DFT results

## cubic TiWRe₂ (space group Fm3̄m)
r2SCAN results
ratio of the two largest principal plasma energies (smaller/larger): 1
planar-surface αs: 39 %
visible light transmittance of a film 10 nm thick: 19 %
LSPR quality factor −ε′/ε″ (λ = 633 nm): 0.07
reflectivity R(λ = 633 nm): 60 %
polarised reflectance contrast ΔR at 633 nm: 0 points